Formula; System; Functional; Remark; Result
reaction Rh(acac)(cod)* → Rh(CH3C(O)CHC(CH2)O)(cod)* + H* on Rh(211) precovered with 11.2 H per nm²; 1.78 nm² cell, acac: acetylacetonate, cod: 1,5-cyclooctadiene; rev-vdW-DF2; this method missed its lab check on clean surfaces' barriers; activation energy (E_a) relative to the adsorbed reactant state 0.56 eV
N2H4* → 2 NH2* on Cl-precovered Ir(111) (7.8 Cl/nm²); lateral cell area: 1.03 nm²; rev-vdW-DF2; "this method missed its lab check on clean surfaces' barriers; the layer rearranges into a higher form than its reference, and a lower one may exist; the search may have missed a lower arrangement of the layer; the saddle is mainly another motion than the bond's breaking"; "activation energy (E_a) relative to the adsorbed reactant state 1.09 eV; E_TS − E(separately adsorbed products) 0.73 eV"